{"formula": "BaWN3", "sg": "P2_1/c", "xc": "HSE06", "calculated direct band gap [eV]": 2.34}
{"formula": "LiBaP", "sg": "P6_3/mmc", "xc": "HSE06", "calculated direct band gap [eV]": 1.68, "ρ [g/cm3]": 3.82, "E_hull (compound itself excluded from the hull) [meV per atom]": -41}